DFT results

Within rVV10, Nb3VSe8 in Imm2 is found to have a ρ of 5.871 g/cm^3, a nearest-neighbor distance averaged over all atoms of 2.606 Å, a unit cell dimension a of 3.485 Å, a b lattice parameter of 25.87 Å, a cell parameter along the c axis of 6.032 Å and an average distance between Nb and its 6 nearest neighbours of 2.633 Å. the GeSi3(001) surface in Pmmn, No. 59 (H-terminated 21.9 Å slab) was studied in HSE06, where its electron affinity χ equals 3.69 eV. Within HSE06, PdRuYSi2 in I-4m2, No. 119 is found to have an electronic DOS in a window of about ±0.4 eV centered on the Fermi energy of 0.307 states/eV per atom. the GaCu2Mn(110) surface in Fm-3m, No. 225 (8.3 Å thick film) was studied in BEEF-vdW (remark: doubtful), where its spin polarization near E_F equals -20.20 %. Mo3V2Ta3 in Immm, No. 71 was studied in PBEsol, where its elastic-constant Debye temperature T_D equals 354.2 K. Within HSE03, a (11-20) film of LiSn3BiTe5 (about 9 Å thick (on the ordered crystal's own axes), with Ge for the outermost Sn) is found to have an ionisation energy of 4.74 eV. Within r²SCAN, a neutral Hg-on-Cd antisite (site 4 of 5) in Cd5Hg2ZnS8 in P1 (32-atom cell) is found to have a calculated largest energy gap near the Fermi level of 1.050 eV and a calculated energy of the lowest unoccupied state relative to the highest occupied state of 1.050 eV. Within r2SCAN+rVV10, the Al4Ni2Ru3Nb(010) surface in Amm2, No. 38 (4.2 Å thick film) is found to have an electron work function of 4.86 eV. BiPdAs in P213, No. 198 was studied in PET-MAD-S 1.6 (machine-learned potential), where its G_H equals 31.31 GPa, its VRH Young's modulus equals 84.12 GPa, its C11 equals 135.9 GPa, its C12 equals 66.44 GPa, its C44 equals 29.22 GPa and its Poisson's ratio from the Hill-averaged bulk and shear moduli equals 0.344. Within MACE-MPA-0 (machine-learned potential), RhNiCuZn in F-43m is found to have a bulk modulus B of 165 GPa. Within SevenNet-l3i5 (machine-learned potential), GaAl3Cu8Y2 in P-4m2, No. 115 is found to have a formation enthalpy of -0.34 eV atom⁻¹. Li substituting for Mo in Mo2GaC MAX phase in P63/mmc (1 in 16) was studied in r2SCAN-L, where its electronic DOS in a window of about ±0.4 eV centered on the Fermi energy equals 0.547 states/eV per atom.